Calculated properties

Within SG4, a Ta-for-vanadium substitution (Ta$_{\mathrm{V}}$) (site 1 of 3) in Ga$_6$V$_{10}$C in P$\bar{3}$1m (1 in 20) is found to have a density of states N(E) averaged over approximately E$_F$ ± 0.4 eV of 0.757 states/eV per atom.

RhFeTa$_4$ in P4/mcc was studied in r²SCAN, where its density of states N(E) averaged over approximately E$_F$ ± 0.4 eV equals 0.884 states/eV per atom.